{"formula": "HgZnSSe", "sg": "R3m", "xc": "Stillinger-Weber (force field)", "remark": "without LO-TO splitting", "highest Γ-point phonon frequency [1/cm]": 409}
{"formula": "Sc2AlN3", "sg": "C2/m", "xc": "PBEsol", "remark": "without LO-TO splitting", "highest Γ-point phonon frequency [1/cm]": 704}
{"formula": "LaLuO3", "sg": "P21/m", "xc": "PBE", "remark": "without LO-TO splitting", "highest Γ-point phonon frequency [1/cm]": 534}
{"formula": "ordered AlP0.2As0.8", "sg": "R3m", "xc": "PBEsol", "remark": "without LO-TO splitting", "highest Γ-point phonon frequency [1/cm]": 434}